Computed values

formula & symmetry & method & F$_{vib}$(50 K) [meV/atom] & F$_{vib}$(100 K) [meV/atom] & F$_{vib}$(200 K) [meV/atom] & F$_{vib}$(298 K) [meV/atom] & F$_{vib}$(600 K) [meV/atom] & F$_{vib}$(1000 K) [meV/atom] \\
\hline
AlNbO$_{4}$ & I4$_{1}$md, #109 & DFT-r2SCAN & 77 & 76 & 70 & 58 & -15 & -165 \\
SrTaAsO$_{6}$ & P312, #149 & DFT-r2SCAN & 71 & 69 & 59 & 42 & -43 & -212 \\
Na$_{2}$B$_{2}$S$_{5}$ & Pnma, #62 & DFT-r2SCAN & 57 & 53 & 36 & 11 & -104 & -312 \\
LaNiIn4 & Cmcm & DFT-r2SCAN & 20 & 13 & -14 & -54 & -218 & -496 \\
ordered ZnSnAs$_{1.5}$P$_{0.5}$ & C2, #5 & r²SCAN+rVV10 & 32 & 27 & 8 & -23 & -159 & -398 \\
Ca$_{3}$Mn(SO$_{4}$)$_{2}$(OH)$_{6}$·3H$_{2}$O & P6$_{3}$/mmc, #194 & r²SCAN+U & 161 & 160 & 153 & 142 & 78 & -51 \\
TbMnO$_{3}$ & Pnma, #62 & r²SCAN+U & 62 & 61 & 51 & 35 & -54 & -227 \\
BaCuScTe2Se & Cmcm & r²SCAN+rVV10 & 21 & 15 & -11 & -49 & -208 & -480 \\
beta-AuSe & C2/m & r²SCAN+rVV10 & 23 & 15 & -13 & -52 & -215 & -492 \\
SrGe2O5 & C2/c & DFT-r2SCAN & 72 & 70 & 62 & 47 & -35 & -199 \\
Mg$_{2}$Mn$_{3}$O$_{8}$ & C2/m, #12 & r²SCAN+U & 79 & 79 & 74 & 63 & -5 & -148 \\
CsCd(NO$_{2}$)$_{3}$ & R3, #146 & DFT-r2SCAN & 81 & 78 & 61 & 37 & -71 & -265 \\
Sr2Mn2O5 & Pbam & r²SCAN+U & 58 & 56 & 47 & 29 & -65 & -245 \\
α-quartz SiO$_{2}$ & P3$_{2}$21, #154 & DFT-r2SCAN & 105 & 104 & 98 & 87 & 23 & -111 \\
9R-BaMnO$_{3}$ & R$\bar{3}$m, #166 & r²SCAN+U & 63 & 61 & 51 & 33 & -58 & -234 \\
GeV2O6 & P-1 & r²SCAN+U & 78 & 77 & 72 & 60 & -11 & -158 \\
CaB2S4 & Cccm & DFT-r2SCAN & 66 & 65 & 55 & 38 & -49 & -221 \\
LaTeF & P6$_{3}$/mmc, #194 & DFT-r2SCAN & 27 & 22 & 0.0 & -34 & -179 & -432 \\
In(TeO$_{3}$)F & P2$_{1}$/c, #14 & r²SCAN+rVV10 & 60 & 57 & 45 & 26 & -72 & -258 \\
Ba2InSbO6 & Fm-3m & DFT-r2SCAN & 54 & 52 & 39 & 18 & -86 & -280 \\
Heusler Ni$_{2}$TiGa & - & DFT-r2SCAN & 32 & 29 & 11 & -17 & -147 & -379 \\
Ta3B2 & P4/mbm & DFT-r2SCAN & 59 & 57 & 47 & 28 & -66 & -247 \\
MnZr(AsO$_{4}$)$_{2}$ & I$\bar{4}$m2, #119 & r²SCAN+U & 74 & 73 & 64 & 49 & -34 & -197 \\
Sr$_{3}$Ga$_{2}$N$_{4}$ & Pnna, #52 & DFT-r2SCAN & 52 & 50 & 37 & 15 & -91 & -288 \\